First-principles data

compound, space group, system, theory, remark, result, observed
triclinic hafnium zirconium titanium silicide HfZrTi2Si4, P-1, 2:2 superlattice, DFT-r2SCAN, -, mean density of states in a window of roughly ±0.4 eV centred on E_F 0.329 states/eV per atom, -
α-FeBiO3, -, -, AM05, not the ground state, mean density of states in a window of roughly ±0.4 eV centred on E_F 0.598 states/eV per atom; degree of spin polarisation around E_F -57.10 %; largest single-site spin moment (m_max) 2.843 Bohr magnetons, "ordered moment = 3.7 μB (perovskite, for Fe, neutron diffraction)"
MnCoSi, P63/mmc, -, DFT-PBEsol, -, mean density of states in a window of roughly ±0.4 eV centred on E_F 0.802 states/eV per atom; degree of spin polarisation around E_F -18.27 %; largest single-site spin moment (m_max) 2.122 Bohr magnetons, "MnCoSi (TiNiSi type, Pnma): ordered moment = 2.6 μB (for Mn)"
trigonal Zr2CN, P-3m1, 1:1 superlattice, PW91, -, mean density of states in a window of roughly ±0.4 eV centred on E_F 0.337 states/eV per atom, -
tetragonal Al6SnAu intermetallic, P4/mmm, 1:1 superlattice, rSCAN, "doubtful: the k-mesh, or the interpolation on it, may be too coarse", mean density of states in a window of roughly ±0.4 eV centred on E_F 0.408 states/eV per atom, -
trigonal GaInNAs, P3m1, -, DFT-PBE, -, mean density of states in a window of roughly ±0.4 eV centred on E_F 0.102 states/eV per atom, -
hexagonal vanadium niobium nitride VNbN2, P-6m2, -, AM05, -, mean density of states in a window of roughly ±0.4 eV centred on E_F 0.174 states/eV per atom, -
fluorite-type NiSi2, -, -, DFT-PBEsol, -, mean density of states in a window of roughly ±0.4 eV centred on E_F 0.296 states/eV per atom, -
hexagonal ThZn2 intermetallic, P6/mmm, -, r²SCAN+SOC, -, mean density of states in a window of roughly ±0.4 eV centred on E_F 0.854 states/eV per atom, -
SrCaFe2O4, P4/mmm, 1 + 1 superlattice, DFT-r2SCAN, -, mean density of states in a window of roughly ±0.4 eV centred on E_F 0.310 states/eV per atom; degree of spin polarisation around E_F -63.76 %; largest single-site spin moment (m_max) 3.275 Bohr magnetons, -
hexagonal TaSSe, P-6m2, -, optB88-vdW, doubtful, mean density of states in a window of roughly ±0.4 eV centred on E_F 0.643 states/eV per atom, -
Nb2TiCN2, Pm, -, DFT-PBEsol, -, mean density of states in a window of roughly ±0.4 eV centred on E_F 0.447 states/eV per atom, -
monoclinic platinum nickel palladium germanide Pt2NiPdGe4, Pm, 2:2 superlattice, DFT-PBE, "doubtful: differences from other cells or methods may come from unequal k-meshes, smearings or other settings", mean density of states in a window of roughly ±0.4 eV centred on E_F 0.321 states/eV per atom, -
monoclinic barium nickel palladium arsenide BaNiPdAs2, P2_1/m, 1:1 superlattice, revPBE, -, mean density of states in a window of roughly ±0.4 eV centred on E_F 0.655 states/eV per atom, -
trigonal Re4S2Se5Te, P3m1, -, PBE+D3(BJ), -, mean density of states in a window of roughly ±0.4 eV centred on E_F 0.697 states/eV per atom, -
rhombohedral tin silicide SnSi, R-3m, -, DFT-PBE, -, mean density of states in a window of roughly ±0.4 eV centred on E_F 0.246 states/eV per atom, -